Calculated properties

Within PBEsol, Cd2OTe (I-42d) (+1.5% biaxial strain in the (100) plane) is found to have a density of states N(E) averaged over approximately EF ± 0.2 eV of 0.131 states/eV per atom, a strain energy Es of 1.253 meV atom⁻¹ and a direction-averaged in-plane stress σip (positive for tension) of 0.575 GPa.
MnRu5Si4 (P4/mmm) was studied in LDA (remark: not the ground state), where its density of states N(E) averaged over approximately EF ± 0.2 eV equals 0.424 states/eV per atom and its maximum site-projected spin moment equals 3.179 μ_B.